Simulation summary

LAK ΔSCF on r2SCAN geometries run on InGaZnO₄ (amorphous, quench rate = 3 K/ps), Ga atom (with a share of the trapped electrons; neighbours O at 1.89, 1.89 and 1.99 Å; nearest metal Zn at 2.50 Å; 1.43 Å from the defect) at an O vacancy holding one H (charge -1; as H on metal; the missing O was bonded to 2 Ga and 1 Zn; nearest metals Zn at 1.4 Å, Ga at 1.4 Å, Ga at 2.0 Å, Zn at 3.4 Å and Zn at 3.7 Å) (remark: not checked against measurements; a learned potential made the glass; it may ionize in a larger cell; metals trap two of the electrons, and in HSE06 such forms are almost never as stable as charge +1; without the cell's charged background, about 0.2 eV higher per unit of positive charge) finished: Ga 2p binding energy relative to the average for gallium in the defect-free film = -0.83 eV